Computed values

Cu<sub>2</sub>ZnMnIn<sub>2</sub>O<sub>6</sub> (space group Pm, No. 6) | r²SCAN+U | crystallographic density D<sub>x</sub>: 5.96 g cm⁻³ | formation energy with respect to competing phases: 32 meV atom⁻¹
MnZn<sub>2</sub>As<sub>2</sub> (space group Ima2, No. 46) | r²SCAN | elastic shear modulus: 36 GPa | tensile modulus: 90 GPa
CoPdGe<sub>2</sub> (space group P2<sub>1</sub>/m, No. 11) | r²SCAN | crystallographic density D<sub>x</sub>: 8.89 g cm⁻³ | cohesive energy: 4.39 eV atom⁻¹ | DOS(E<sub>F</sub>): 0.261 per eV per atom
CsFe4S8 (space group P1) | r²SCAN | magnetic moment: 0.01 μB per atom